Calculated properties

formula	space group	case	functional	remark	result
MoNi$_{9}$Al$_{2}$	P4/mmm	-	MACE-MPA-0 (machine-learned potential)	-	modulus of rigidity (Hill average) 97.55 GPa; E$_{Hill}$ 251.3 GPa; elastic constant C$_{11}$ 273.7 GPa; elastic constant C$_{12}$ 157.1 GPa; elastic constant C$_{13}$ 155.1 GPa; elastic constant C$_{33}$ 295.9 GPa
ScBiSe$_{3}$	R3m	titanium atom occupying a scandium lattice site ($\mathrm{Ti_{Sc}}$), dopant: Ti, 14.3%	rVV10	-	total magnetic moment per cell 1 μB; maximum atom-resolved spin moment 0.770 μB
Pd$_{4}$Ag$_{5}$	I4/mmm	cadmium atom occupying a silver lattice site ($\mathrm{Cd_{Ag}}$) (next to 6 Ag and 6 Pd), site fraction 1/15	N12	doubtful	DOS within ~0.4 eV of E$_{F}$ 0.456 states/eV per atom
Ca$_{2}$MgPd$_{3}$As$_{4}$	P-4m2	gold atom occupying a palladium lattice site ($\mathrm{Au_{Pd}}$) (4-fold site), site fraction 1/12	r2SCAN	-	substitutional energy 0.49 eV
Cu5Al4	I4/mmm	(110) surface, 5.6 Å film	HSE06	doubtful: the k-mesh, or the interpolation on it, may be too coarse	work function φ 4.33 eV
In$_{3}$Al$_{2}$N$_{2}$P$_{3}$ (100) surface	Imm2	3.8-Å-thick slab	PBEsol	-	computed bandgap energy 0.87 eV
YFe$_{4}$As$_{2}$	P4$_{2}$/mnm	silicon atom occupying an arsenic lattice site ($\mathrm{Si_{As}}$), site fraction 1/8	PBEsol	-	DOS within ~0.4 eV of E$_{F}$ 1.023 states/eV per atom; spin polarization around the Fermi energy -11.13 %; maximum atom-resolved spin moment 0.944 μB
CoNi$_{3}$Cu$_{6}$	C2	-	r2SCAN	-	ρ 9.218 g/cm3; ⟨d$_{NN}$⟩ 2.467 Å; a 4.331 Å; b lattice parameter 12.58 Å; lattice parameter c 4.330 Å; conventional unit cell angle β 109.7 deg
CrMnFeGa	F-43m	-	HSE12s	-	DOS within ~0.4 eV of E$_{F}$ 0.055 states/eV per atom
Rb2AgTaS4	P-1	Se substituting for S, 1 in 16	DD-r²SCANH	-	computed width of the largest electronic gap close to E$_{F}$ 4.585 eV; computed energy separation between the highest filled and lowest empty states 4.585 eV
LaAuSb	P6$_{3}$/mmc	lead atom occupying an antimony lattice site ($\mathrm{Pb_{Sb}}$), site fraction 1/12	r2SCAN	-	a 4.683 Å; lattice parameter c 17.19 Å; mean distance between the dopant and its 3 nearest neighbours 2.848 Å; relative change in volume per atom 0.210 %
HfZrIr$_{2}$Sb$_{2}$	P-42m	-	HSE06	-	V/N 21.3 A^3/atom
Ti$_{2}$Ni$_{2}$Al (101) surface	P4/mbm	9.6-Å-thick slab	r2SCAN	-	⟨d$_{NN}$⟩ 2.404 Å; slab thickness between the outermost nuclei 8.935 Å; smallest interatomic separation 2.284 Å
Ca$_{3}$Cu$_{2}$Mn$_{2}$As$_{4}$	P-3m1	-	r2SCAN	-	DOS within ~0.4 eV of E$_{F}$ 0.154 states/eV per atom; maximum atom-resolved spin moment 4.158 μB
SrPtAl$_{6}$	P4/mmm	-	PET-MAD-S 1.6 (machine-learned potential)	-	V/N 20.0 A^3/atom
HfTiSe$_{4}$	Pc	-	r2SCAN	doubtful	electron band mass 1.72 m_e
Zr$_{4}$NiZn$_{3}$ (110) surface	P4/mmm	9.2-Å-thick slab	HSE06	-	computed bandgap energy 0.00 eV
SrWO$_{4}$ (strontium tungstate)	C2/c	vanadium atom occupying a strontium lattice site, site fraction 1/4	r2SCAN	-	substitutional energy 4.55 eV
Sc4IrZn3	P4/mmm	neutral Ir vacancy, 32-atom cell	r2SCAN	-	DOS within ~0.4 eV of E$_{F}$ 0.591 states/eV per atom
TaNb3As2P2	C2	Pb substituting for As (site 2 of 2), 1 in 8	HSE06	doubtful: it includes the strain energy of another functional's geometry	substitutional energy 3.79 eV
CoSbP	P2$_{1}$/c	-	PET-OMat-S+D3(BJ) (machine-learned potential)	-	K$_{0}$ 139 GPa
Sc$_{2}$In$_{3}$GaN$_{6}$	P3m1	mercury atom occupying an indium lattice site ($\mathrm{Hg_{In}}$) (site 1 of 3), site fraction 1/9	PBEsol	doubtful	total magnetic moment per cell 0.374 μB; maximum atom-resolved spin moment 0.040 μB
MoSi$_{2}$O$_{6}$	C2/c	neutral silicon-on-molybdenum antisite defect ($\mathrm{Si_{Mo}}$), supercell size: 36 atoms, reference: pure elements	HSE06	doubtful: it includes the strain energy of another functional's geometry	energy of formation -2.09 eV
TiW$_{4}$	I4/m	-	PET-MAD-S 1.6 (machine-learned potential)	-	softest optical mode frequency at q = 0 (negative if unstable) 137.7 cm^-1